4H-SiC, pair made of a substitutional Cl impurity at the C site and antisite C on the Si sublattice (Cl_C–C_Si), ground-state structure at each charge state q by HSE06 (remark: not checked against measurements) -> lowest principal value of the elastic dipole (positive if it expands the crystal) (charge +2, Fermi level at the valence band top) -8.8 eV, middle principal value of the elastic dipole (positive if it expands the crystal) (charge +2, Fermi level at the valence band top) 0.8 eV, highest principal value of the elastic dipole (positive if it expands the crystal) (charge +2, Fermi level at the valence band top) 16.6 eV